Computed values

Within a fit to the RPA's screening (on r²SCAN's bands), ordered Mg₀.₅Cd₀.₅Te (space group #115) is found to have a reciprocal screening length of 1.10 Å⁻¹.
The (001) surface of Na2CaP4O12 (space group P4/nbm) was studied in r2SCAN (remark: may be polar), where its E_surf equals 2.42 J m-2.
Within r2SCAN, MgRuSn₂ (space group #136) is found to have a formation energy per atom of -0.21 eV/atom.
BaGaAlO₄ (space group #5) was studied in r2SCAN, where its electron band mass equals 0.44 m0.